Calculated properties

According to HSE06, the (V_Ge + Fᵢ) complex in Ge (net magnetization 0 μB (q = +1), 1 μB (q = 0)) (remark: such energies were too low in their lab check) has a vertical emission energy if radiative (electron capture at charge +1) of 0.58 eV and a vertical photoionization energy (hole release from charge +1) of 0.22 eV.
According to DD-r2SCAN, the point defect Cl_Si in Si (net magnetization 1 μB (q = +2), 0 μB (q = +1)) (remark: the spin is unsure; may be a broken-symmetry spin state; such values missed their lab check) has a vertical emission energy if radiative (electron capture at charge +2) of 0.99 eV, a vertical photoionization energy (electron release from charge +1) of 1.14 eV and a vertical photoionization energy (hole release from charge +2) of 0.16 eV.
According to DD-r2SCAN, the point defect Nb_Si in β-Si₃N₄ (space group P6₃/m, #176) (net magnetization 1 μB (q = 0), 2 μB (q = -1)) (remark: such values missed their lab check) has a vertical emission energy if radiative (electron capture at charge 0) of 1.70 eV, a vertical photoionization energy (electron release from charge -1) of 3.41 eV, a vertical emission energy if radiative (hole capture at charge -1) of 3.54 eV and a vertical photoionization energy (hole release from charge 0) of 5.25 eV.
According to DD-r2SCAN, the point defect Os_Hf in monoclinic HfO₂ (space group P2₁/c, #14) (net magnetization 2 μB (q = 0), 1 μB (q = -1)) (remark: the host also self-traps holes; such values missed their lab check) has a vertical emission energy if radiative (hole capture at charge -1) of 3.09 eV and a vertical photoionization energy (hole release from charge 0) of 4.87 eV.
At the HISS level, the point defect Nb_Si in 4H-SiC (space group P6₃mc, #186) (k configuration on the Si sublattice, M(q = 0) = 1 μ_B, M(q = -1) = 2 μ_B) (remark: such values missed their lab check) shows a vertical emission energy if radiative (electron capture at charge 0) of 0.18 eV, a vertical photoionization energy (electron release from charge -1) of 0.95 eV, a vertical emission energy if radiative (hole capture at charge -1) of 2.73 eV and a vertical photoionization energy (hole release from charge 0) of 3.50 eV.
At the DD-r2SCAN level, the (V_Ga + V_O) complex in InGaZnO₄ (space group P2/m, #10) (with an ordered cation distribution, O site with local environment 2 Ga + 2 Zn, mean neighbour distance 1.99 Å, net spin moment 1 μB when the charge is +2 and 2 μB when it is +1, in a metastable geometry when it is +2) (remark: may be a broken-symmetry spin state; one charge is never the lowest (negative U); such values missed their lab check) shows a vertical emission energy if radiative (electron capture at charge +2) of 1.90 eV and a vertical photoionization energy (hole release from charge +2) of 2.19 eV.
At the HISS level, the point defect Si_Zr in monoclinic ZrO₂ (net spin moment: 1 μB for charge +1, 0 μB for charge 0, metastable defect configuration for charge 0) (remark: it has rearranged away from the named sites; the host also self-traps holes; such values missed their lab check) shows a vertical emission energy if radiative (hole capture at charge 0) of 0.07 eV and a vertical photoionization energy (hole release from charge +1) of 3.28 eV.
At the HISS level, Hf on Si's site next to interstitial H in alpha-quartz SiO2 (space group P3221) (net spin 1 μB at charge 0 and 0 μB at charge -1, in a metastable form at charge -1) (remark: one charge is never the lowest (negative U); such values missed their lab check) shows a vertical emission energy if radiative (electron capture at charge 0) of 1.61 eV, a vertical photoionization energy (electron release from charge -1) of 5.92 eV, a vertical emission energy if radiative (hole capture at charge -1) of 3.06 eV and a vertical photoionization energy (hole release from charge 0) of 7.36 eV.